r2SCAN meta-GGA predicts that slip by 1/3[11-20] on (0001) in CoSn in P6/mmm (between atomic planes 2.10 Å apart) (remark: not checked against measurements; a lower, probably false magnetic state was set aside) has a unstable stacking fault energy (relaxed only along the normal) of 1306 mJ/m² and a fraction of the slip at the energy's maximum (relaxed only along the normal) of 0.33.